Simulation summary

Within PBEsol, Cl incorporated on the O sublattice in rutile-type iridium dioxide (on 1 of 16 sublattice sites) is found to have an energy of substitution of 2.9 eV.
Bi incorporated on the Se sublattice (site 3 of 3) in ordered SnS₁.₂₅Se₀.₇₅ (Pm) (on 1 of 6 sublattice sites) was studied in PBE+D3(BJ), where its calculated gap between the highest occupied and lowest unoccupied levels equals 0.000 eV.
Within PBE, a thin film exposing the (111) face of PdAl₂ (≈14 Å thick, Al → Sc substitution at the outermost Al sites) is found to have a workfunction of 2.9 eV.
The (0 0 1) surface of GeSi₂ (C2/c) (16.2-Å-thick slab passivated with hydrogen) was studied in PBE, where its calculated lowest direct band-gap energy E_dir equals 0.678 eV.
Within PBEsol, the (1 0 0) surface of ordered W₀.₂₅Mo₀.₇₅C (Imm2) (5.8 Å slab) is found to have a mean density of states in a window of roughly ±0.2 eV centred on EF of 0.563 states/eV per atom.
Within PBE+D3(BJ), InGaSe2 (P63mc) (under -1.5% of biaxial strain in the (0001) plane) is found to have a lattice constant a of 3.831 Å and a lattice parameter c of 16.50 Å.
Within vdW-DF-cx, an atomically thin sheet of ε-molybdic oxide (thickness of 2 layers) is found to have an energy of cleavage of 0.4 J/m2.
A neutral Pb vacancy in PbSnZnSe₃ (P3m1) (24-atom host supercell, chemical potentials taken from the elemental phases) was studied in PET-OMAD-S (machine-learned potential) (remark: doubtful: it includes the strain energy of another functional's geometry), where its formation enthalpy equals 1.1 eV.
The (11-20) surface of SiGe (P3m1) (8.0 Å film, hydrogen-capped) was studied in PBE, where its z_max − z_min of the non-H nuclei in the slab equals 6.028 Å and its shortest distance between non-H atoms equals 2.356 Å.
Within LDA, the (0001) surface of CoNi₂ (P3̄m1) (12.0 Å slab) is found to have a mean density of states in a window of roughly ±0.2 eV centred on EF of 1.313 states/eV per atom, a spin polarization near the Fermi level of -75.27 % and a largest on-site spin moment of 1.753 μ_B.
An atomically thin sheet of ordered InSe₀.₅S₀.₅ (Cm) (thickness of 2 layers) was studied in PBE+D3(BJ), where its nearest-neighbor distance averaged over all atoms equals 2.578 Å, its z_max − z_min of the atomic positions equals 13.72 Å and its mean interlayer d-spacing equals 8.220 Å.
Within PBEsol, ordered In₀.₆Al₀.₄P (R3m) is found to have a lowest zone-center optical phonon frequency (negative if imaginary) of 40.40 cm-1.